crystal, symmetry, system, method, remark, result
Si-terminated NiSi2(111) slab with adsorbed cyclo[C(CH2CH3)CH2CH2CHCH], -, -, RPBE//rev-vdW-DF2, the same calculation in rev-vdW-DF2 missed its lab check, formation energy referenced to gas-phase CH4 and H2 7.07 eV
bare RuAl(110), -, "Mo atom (in Cl2MoO2; bonded to 2 O and 2 Cl, and to 2 Ru of the surface) of reacted MoO2Cl2 (split into Cl2MoO (on Al and Ru) and O (on Al and Ru)), coverage 1.00 per nm²", r2SCAN+rVV10, other products may be lower, d_min(Mo–O) 1.80 Å; longest Mo-O bond distance 2.21 Å; d_min(Mo–Cl) 2.29 Å; longest Mo-Cl bond distance 2.37 Å; length of the shortest bond from molybdenum to surface ruthenium 2.36 Å; Mo-Ru bond length to surface (max) 2.75 Å
"MoSi2(110) surface step MoO2Cl(a) → MoO2(a) + Cl(a) (tetragonal phase, Mo/Si-terminated)", -, -, RPBE//rev-vdW-DF2, this method puts whole depositions too far uphill, "reaction energy E_rxn, non-interacting separate adsorbates 0.00 eV"
isolated Te⁰–I⁰ atom pair, -, most stable electronic state found within the spin-unrestricted approach, scalar-relativistic r2SCAN, -, 2M_S at R = 0.8 Å 3; 2M_S at R = 1 Å 1; 2M_S at R = 1.1 Å 1; 2M_S at R = 1.2 Å 1; 2M_S at R = 1.3 Å 1; 2M_S at R = 1.4 Å 1
isolated Be⁰–Tc⁰ atom pair, -, "lowest state found, referenced to the free atoms", scalar-relativistic PBE0, not checked against measurements, interatomic potential energy U(r) at r = 0.35 Å 1027.9 eV; interatomic potential energy U(r) at r = 0.4 Å 723.1 eV; interatomic potential energy U(r) at r = 0.45 Å 520.7 eV; interatomic potential energy U(r) at r = 0.5 Å 383.7 eV; interatomic potential energy U(r) at r = 0.6 Å 221.0 eV; interatomic potential energy U(r) at r = 0.7 Å 132.9 eV
"H⁻ formation from gaseous ScH2(OH) by electron-induced ion-pair dissociation, leaving ScH(OH)⁺", -, -, ωB97M-V//ωB97X-D3(BJ), not checked against measurements, 0 K thermochemical limit for the reaction 8.60 eV
rutile-type TiO2–SiO2 superlattice with (101) interfaces, -, "(m, n) = (1, 1) cation planes, stress σ = 0, SG P21, ideal rutile basis", LDA, not checked against measurements, a-axis lattice constant 4.292 Å; cell length b 4.349 Å; c 2.846 Å; V/f.u. 26.56 Å^3; max. cell-angle deviation from 90° 0.8 deg
a shorted capacitor of polar (Pca21) HfO2 (001) between Cu(111) electrodes, -, "8 cation planes thick, fcc Cu strained to fit the film, abrupt single-domain model, polarization counted from cubic fluorite, at the interface that the polarization points toward", r2SCAN+rVV10, not checked against measurements; the electrode is strained by up to 5.3%, "areal density of O(film)–Cu(electrode) contacts 5.1 per nm²; shortest distance from a film oxygen atom to an electrode copper atom 2.13 Å; average O–Cu contact length (O in the film, Cu in the electrode) 2.21 Å; areal density of Hf(film)–Cu(electrode) contacts 34.4 per nm²; shortest distance from a film hafnium atom to an electrode copper atom 2.76 Å; average Hf–Cu contact length (Hf in the film, Cu in the electrode) 3.17 Å"
"TaN/o-ZrO2/TaN stack in short circuit ((001)-oriented Pca2_1 film, Ta-terminated (111) electrodes)", -, "tFE = 8 cation layers, B1-TaN strained to the FE lattice, abrupt monodomain model, P vs. cubic fluorite", r2SCAN+rVV10, the same calculation in HSE06 missed its lab check; an electrode reconstructed, electron barrier Φe at the interface with negative bound polarization charge 0.89 eV; Schottky barrier for electrons ΦBn (P toward the contact) 1.47 eV; hole Schottky barrier height with polarization pointing away from the interface 3.53 eV; hole barrier height for polarization directed toward the interface 2.96 eV
α-cristobalite SiO2(101) with 4.9 single silanols per nm², -, "O atom (in C7H12NOZr; bonded to H and Zr; accepting an H bond from O, donating an H bond to O) of the adsorbed product of the step O-Zr(C5H5)(NMe2)2* + H2O → O-Zr(C5H5)(NMe2)(OH)* + HNMe2 (earlier: ZrCp(NMe2)3 binds at O-H and loses NMe2 as HNMe2), coverage 0.61 per nm²", HSE06 ΔSCF on r2SCAN+rVV10 geometries, not checked against measurements; the product may have lower forms, oxygen 1s core-electron binding energy shift (ΔCEBE) from O bonded to 2 H in gaseous H2O -2.82 eV
gaseous IrO2H, -, name: hydridodioxoiridium, ωB97M-V//ωB97X-D3(BJ), -, "E(cation, optimized) − E(cation, neutral geometry) -0.27 eV; energy of the optimised anion relative to the vertically formed anion -0.39 eV"
unsupported 2-cation-layer Hf0.5Zr0.5O2 (111) slab cleaved from the monoclinic P21/c phase, -, "layered Hf/Zr ordering, 4 adsorbed H2O per face, 49 Å² surface cell", r2SCAN+rVV10, not checked against measurements; sensitive to the arrangement of H, mean Bader charge of the cations in cation layer 1 from the higher-vacuum-level face 2.67 e; mean Bader charge of the cations in cation layer 2 from the higher-vacuum-level face 2.67 e
Mg_Ta in a-Ta50Si20N30, -, average over sites, r2SCAN, a learned potential made the glass, "Bader effective charge of Mg, positive for electron loss 1.64 e; volume of the Bader basin of Mg 5.2 Å^3; magnetic moment of Mg 0.0 Bohr magnetons; shortest interatomic distance from Mg 2.13 Å"
HCOO adlayer on the W(110) surface, -, lateral cell area: 1.14 nm², optB88-vdW//rev-vdW-DF2, lies above a mixture of thinner and denser layers in rev-vdW-DF2, "mean formation energy per adsorbate at 2.6 per nm², referenced to H2O(g), CH4(g) and H2(g) -0.28 eV; mean formation energy per adsorbate at 3.5 per nm², referenced to H2O(g), CH4(g) and H2(g) -0.29 eV; mean formation energy per adsorbate at 5.3 per nm², referenced to H2O(g), CH4(g) and H2(g) -0.35 eV"
As in place of one Al atom 1.1 Å below the Al-terminated Al3Ta(110) surface, -, -, BEEF-vdW on rescaled rev-vdW-DF2 geometries, the same calculation in rev-vdW-DF2 missed its lab check on pure metals, substitution energy E_sub with AsH3 gas minus 3/2 H2 as the As reservoir and solid Al as the Al reservoir -0.11 eV; energy of the impurity at this site relative to the same kind of site 4.0 Å deep (negative means more stable here) -0.45 eV
CCHCHC(CH)CHC adsorbed on Rh(111), -, -, rev-vdW-DF2, this method missed its lab check, formation energy referenced to gas-phase CH4 and H2 6.98 eV
removal of one oxygen atom from an isolated MoOCl2 molecule to leave MoCl2, -, -, PBE0-D3(BJ)//ωB97X-D3(BJ), not checked against measurements, bond dissociation energy D_0 6.44 eV
monoclinic HfO2, "P21/c, monoclinic", "(Si_Hf + Si_Hf) complex, charge state 0, C1 symmetry", RPBE at r2SCAN's lattice, -, average Si–O bond length (3 bonds) for the defect Si atom closer to its nearest O 1.675 Å; average Si–O bond length (3 bonds) for the defect Si atom farther from its nearest O 1.770 Å
interstitial oxygen in a stack of amorphous ZrO2 sandwiched between TiN(001) electrodes with 5.2 more O atoms per nm², -, "1.7 angstrom from the electrode's outer atomic plane at interface no. 2, 8.6×10¹³ per square centimetre", LAK, one site in one model, "electron transfer to the electrode from the defect (QTAIM/Bader), number of electrons -1.02; Bader charge on O -1.19 e"
clean Ag(111), -, "ordered monolayer of the thiol C6H6S (R-SH → RS* + ½ H2, R = phenyl), coverage 4.63 molecules nm⁻², 2 per surface cell", r2SCAN+rVV10 on rev-vdW-DF2 geometries, not checked against measurements; without the metal adatoms that real thiolates bind, grafting energy per molecule from the vapour onto the ungrafted surface (favourable when negative) -1.18 eV
"dissociative electron ionisation of an isolated IrBr(CO) molecule into Ir(CO)⁺, atomic bromine and 2 outgoing electrons", -, -, ωB97M-V//ωB97X-D3(BJ), not checked against measurements, 0 K thermochemical limit for the reaction 11.30 eV
gas-phase dissociative ionization e⁻ + CuCp(py) → Cu(py)⁺ + Cp + 2 e⁻, -, py: pyridine, PBE0-D3(BJ)//ωB97X-D3(BJ), not checked against measurements, 0 K thermochemical limit for the reaction 8.66 eV
"thermal ALD of Mo3Si on Si-terminated Mo3Si(110) from MoH2Cp2, then SiCl4, then H2", -, "doses: 10 Pa for 2 s then 100 Pa for 10 s then 100 Pa for 10 s, with 5 s purges", a mean-field microkinetic model on RPBE//rev-vdW-DF2 (worse than guessing on published processes), "this model missed its lab check; growth from the precursor alone may be false; the model has no sink for the precursor's carbon, so any that stays limits growth; no growth of Mo3Si, with solid Mo2C favoured; that may be false, as this functional puts deposition too far uphill", net Mo deposition per ALD cycle at 400 °C 0.00 atoms/nm²; net Si deposition per ALD cycle at 400 °C 0.00 atoms/nm²
3C-SiC, "F-43m, cubic", "Sn_Si center, neutral charge state", PBEsol (partly with r2SCAN force constants) + T-matrix and Boltzmann transport, "the same calculation in r2SCAN missed its lab check; may not be converged in the phonon mesh; from a small supercell, whose images affect the defect strongly", defect concentration for a 10% reduction in lattice thermal conductivity at 300 K 1.6e+18 per cm³; defect concentration for a 50% reduction in lattice thermal conductivity at 300 K 5.3e+19 per cm³